{"compound": "orthorhombic Rh2Si", "space_group": "Pnma", "system": "Co2Si structure with b < a < c, under uniaxial tensile stress in the [001] direction", "method": "r2SCAN", "strain energy (at 15% tensile strain) [meV/atom]": 91.7, "strain energy (at 17.5% tensile strain) [meV/atom]": 112.1, "strain energy (at 20% tensile strain) [meV/atom]": 132.3, "strain energy (at 22.5% tensile strain) [meV/atom]": 152.1}